* monoclinic AgInSn3 (C2/m), (001) surface, 5.8 Å thin film: hybrid DFT (HSE06) (remark: doubtful) density of states within about 0.2 eV of the Fermi level 0.301 states/eV per atom
* Hf5Zn (P4/mmm): HSE03 density of states within about 0.2 eV of the Fermi level 0.933 states/eV per atom
* orthorhombic Sc2Pt2Ga (Immm), (100) surface, 8.5 Å thin film: optB88-vdW density of states within about 0.2 eV of the Fermi level 0.799 states/eV per atom
* Ir2NiO6 (P42/mnm), (001) surface, 13.9 Å film: DFT-PBEsol density of states within about 0.2 eV of the Fermi level 0.602 states/eV per atom, spin polarisation near the Fermi level -5.79 %, largest spin moment on one atom 1.207 μB
* monoclinic Y3Te2S2 (C2/m): DFT (r2SCAN) density of states within about 0.2 eV of the Fermi level 0.258 states/eV per atom
* cubic MgHfIr2 (Fm-3m), (110) surface, 11.2 Å thin film: MS1 (remark: doubtful) density of states within about 0.2 eV of the Fermi level 0.514 states/eV per atom
* tetragonal FrAlGe (P4/nmm): TASK density of states within about 0.2 eV of the Fermi level 0.066 states/eV per atom
* rhombohedral Hf2Te3 (R-3), (11-20) surface, 10.3 Å thin film: DFT (r2SCAN) density of states within about 0.2 eV of the Fermi level 0.412 states/eV per atom
* cubic Y6In2C (Fm-3m): r²SCAN-L density of states within about 0.2 eV of the Fermi level 0.777 states/eV per atom
* cubic Sc2Rh6B (Fm-3m), (111) surface, 13.7 Å thin film: DFT-PBEsol density of states within about 0.2 eV of the Fermi level 0.867 states/eV per atom
* hexagonal ScAuSi (P-6m2), (11-20) surface, 4.2 Å thin film: v2-sregTM density of states within about 0.2 eV of the Fermi level 0.801 states/eV per atom
* trigonal Mn2Ga2Ge (P-3m1): hybrid DFT (HSE06) density of states within about 0.2 eV of the Fermi level 0.509 states/eV per atom, spin polarisation near the Fermi level -58.71 %, largest spin moment on one atom 3.100 μB
* monoclinic PdAu3In2 (C2/m), (100) surface, 11.9 Å thin film: DFT (LDA) density of states within about 0.2 eV of the Fermi level 0.320 states/eV per atom
* orthorhombic TiW3 (Immm): HSEsol density of states within about 0.2 eV of the Fermi level 0.609 states/eV per atom, mean Fermi velocity 5.066 10⁵ m/s
* tetragonal Rh3Sn (I4/mmm): r²SCAN+rVV10 density of states within about 0.2 eV of the Fermi level 1.277 states/eV per atom, mean Fermi velocity 2.127 10⁵ m/s
* Mg5Sn2 (Ibam), (110) surface, 13.1 Å film: DFT-PBEsol density of states within about 0.2 eV of the Fermi level 0.359 states/eV per atom